| crystal | symmetry | system | functional | remark | result |
|---|---|---|---|---|---|
| tetragonal Ga3 Nb4 V1 | I4/mcm | (1 0 1) face, thickness t = 4.4 Å | HSE06 hybrid DFT | doubtful: it includes the strain energy of another functional's geometry | surface formation energy 2.16 J/m2 |
| tetragonal Mn1 Sn1 Sr1 | P4/nmm | neutral Sn-site vacancy, 24-atom host supercell | r²SCAN+rVV10 | - | maximum spin magnetic moment on a single atom 4.414 μB |
| rhombohedral Cs1 H1 Se1 | R3m | (11-20) face, thickness t = 11.2 Å | DFT (PBEsol) | - | electron affinity 1.65 eV |
| orthorhombic C1 Zn1 Zr2 | Cmcm | (0 0 1) face, thickness t = 6.8 Å | BEEF-vdW | - | density of states within about 0.2 eV of the Fermi energy 0.545 states/eV per atom |
| orthorhombic Co3 Ge1 Mn2 | Cmmm | - | DFT (PBEsol) | - | density of states within about 0.4 eV of the Fermi energy 0.601 states/eV per atom; spin polarization P close to the Fermi level 70.79 %; maximum spin magnetic moment on a single atom 2.970 μB |
| orthorhombic ordered In0.5Ga0.5Se | Pmma | Tl on the In site, 1 out of 8 | GW (G₀W₀@r²SCAN) | - | calculated widest band gap in the vicinity of the Fermi level 1.566 eV; calculated HOMO-LUMO gap 1.566 eV |
| cubic Cr1 Ir3 | Pm-3m | - | WC | - | density of states within about 0.4 eV of the Fermi energy 0.777 states/eV per atom; spin polarization P close to the Fermi level 36.96 %; maximum spin magnetic moment on a single atom 1.641 μB |
| Cu7Al3 | C2/m | - | PET-OMat-S (machine-learned potential) | - | GH 36.80 GPa; polycrystalline Young's modulus (Hill) 100.7 GPa; Poisson's ratio (Hill) 0.369; longitudinal sound speed in the polycrystalline material 5.048 km/s; isotropic aggregate VS 2.301 km/s; θD from the mean sound velocity 332.2 K |
| trigonal Hf4 Se10 Ta1 | P-3m1 | Cl on the Se site (site 1 of 5), 1 out of 40 | r²SCAN+D3(BJ) | - | density of states within about 0.4 eV of the Fermi energy 0.250 states/eV per atom |
| Cu2HfSe3 | P21/m | sheet, 2 layers | vdW-DF-C09 | - | ionisation energy 5.00 eV |
| monoclinic Li1 S1 Sb1 | P2_1/m | (0 1 0) face, thickness t = 6.5 Å | DFT (PBEsol) | - | calculated band gap 0.00 eV |
| TiNiSi2 | - | (100) film, about 11 Å thick (on the ordered crystal's own axes), with Hf for the outermost Ti | HSE06 hybrid DFT | - | density of states within about 0.2 eV of the Fermi energy 0.448 states/eV per atom |